Computed values

We ran LAK on r²SCAN geometries on a Zn atom (neighbours O at 1.92, 1.94 and 2.00 Å; H at 1.62 Å; nearest metal Ga at 2.98 Å; 1.62 Å from the defect) at interstitial H (charge -1; as H on metal; nearest metals Zn at 1.6 Å, In at 1.8 Å, Ga at 2.5 Å, Zn at 3.0 Å and In at 3.2 Å) in a-InGaZnO₄ cooled at a rate of 270 × 10¹² K/s (remark: such values missed their lab check; a learned potential made the glass; usually not the lowest form at this charge) and found that its ⁶⁷Zn quadrupolar coupling constant C_Q is 11.0 MHz and its quadrupolar asymmetry parameter η_Q is 0.61.
When a Zn atom (bonded to 3 O and 1 H; to 4 O without the defect; 1.84 Å from the defect) (the higher in coupling of 2 such) at an O vacancy holding one H (charge +1; as H on metal; the missing O was bonded to 1 Ga and 3 Zn; nearest metals Zn at 1.7 Å, Zn at 1.9 Å, Zn at 2.2 Å, Ga at 2.9 Å and Zn at 2.9 Å) in amorphous 1:3:6 indium-gallium-zinc oxide is calculated with r2SCAN meta-GGA (remark: such values missed their lab check; a learned potential made the glass; the sign means little, as η is near 1), the ⁶⁷Zn quadrupolar coupling constant C_Q is 23.5 MHz and the quadrupolar asymmetry parameter η_Q is 0.97.
We ran r2SCAN meta-GGA on a Zn atom (bonded to 4 O; 3.44 Å from the defect) at an O vacancy holding one H (charge -1; as H on metal; the missing O was bonded to 2 In and 2 Zn; nearest metals In at 1.6 Å, In at 1.9 Å, In at 2.5 Å, Zn at 2.5 Å and Zn at 2.8 Å) in amorphous 5:1:6 indium-gallium-zinc oxide (remark: such values missed their lab check; a learned potential made the glass; it may ionize in a larger cell; metals trap two of the electrons, and in HSE06 such forms are almost never as stable as charge +1; includes a lasting rearrangement of the glass; the sign means little, as η is near 1) and found that its ⁶⁷Zn quadrupolar coupling constant C_Q is 14.5 MHz and its quadrupolar asymmetry parameter η_Q is 0.95.